* InGaS2(100) [Pmn2_1], thickness t = 9.4 Å: WC calculated smallest direct gap 1.277 eV
* diamond cubic Si(111) [Fd-3m], 15.8 Å thick hydrogen-passivated film: HSEsol calculated smallest direct gap 2.321 eV; vs measured: bulk Si (Fd-3m): smallest direct gap = 3.4 eV (298 K, at Γ)
* AuBr [P4_2/ncm], free-standing 2D crystal, 1 monolayer: HSE calculated smallest direct gap 2.987 eV
* CuPt-ordered Ga2PAs: HSE06@PBE calculated smallest direct gap 1.475 eV; vs measured: GaP0.5As0.5 (alloy, F-43m): smallest direct gap = 2.04 eV (polycrystal, 1e+17 carriers per cm³, 300 K, electroreflectance)